Simulation summary

amorphous In-Ga-Zn-O (In:Ga:Zn = 5:1:6), In atom (bonded to 6 O at 2.13 to 2.21 Å), quenched sample no. 6, free of defects; HSE06 on r²SCAN geometries (remark: such values missed their lab check, which had only other elements; a learned potential made the glass); quadrupole coupling C_Q of ¹¹⁵In: 127 MHz
hydroxylated rutile-phase SnO2(110) with 4.7 on-top OH and 4.7 bridging OH per square nanometre, surface O atom (bonded to 2 Sn, and to Zn of the adsorbate; 0.7 Å below the adsorbate-free surface's top heavy atom) beside the adsorbed product of the step O-ZnEt* + H2O → O-Zn(OH)* + C2H6 (earlier: ZnEt2 binds at O-H and loses Et as C2H6), adsorption density 0.78 nm⁻²; r²SCAN ΔSCF on r²SCAN+rVV10 geometries (remark: its lab check passed, but had no case like this; the product may have lower forms); core-level O 1s binding energy (from the vacuum level of the adsorbate-free surface, calibrated to one measured line): 536.14 eV; core-level O 1s binding-energy shift (relative to the substrate's own line): 0.14 eV; initial-state part of the O 1s shift (relative to the substrate's own line): 0.00 eV; final-state (screening) part of the O 1s shift (relative to the substrate's own line): 0.14 eV
Os (space group P63/mmc), vacancy-mediated scandium diffusion, occupying the Os lattice site, associated with a missing Os atom; optB86b-vdW on r²SCAN geometries (remark: the same calculation in r2SCAN missed its lab check on differences between solutes); activation energy of diffusion with equilibrium vacancies: 5.98 eV; activation energy of diffusion at a fixed vacancy concentration: 2.67 eV
formation of [Pt(C2H4NO2)2] and 2 H2O from [Pt(C2H4NO2)(H2O)2]⁺ and C2H4NO2⁻ in aqueous solution, ligand, in any protonation state: glycinate; ωB97M-V/C-PCM//B3LYP-D4 with no outer waters (remark: the same calculation in ωB97M-V/SMD missed its lab check); log10 of the binding constant at 25 °C: 29.3